Calculated properties

According to r2SCAN ΔSCF, a Zn atom (neighbours O at 1.85, 1.88, 1.92 and 2.47 Å; nearest metal Ga at 2.94 Å; 3.18 Å from the defect) at interstitial H (charge +1; as a hydroxyl; nearest metals Ga at 2.4 Å, In at 2.7 Å, Zn at 2.9 Å, In at 2.9 Å and Zn at 3.2 Å) in low-density amorphous InGaZnO₄ (4.75 g/cm³) (remark: not checked against measurements; a learned potential made the glass; without the cell's charged background, about 0.2 eV higher per unit of positive charge) has a Zn 2p XPS binding energy shift vs. the mean over Zn atoms in the defect-free film of 0.50 eV.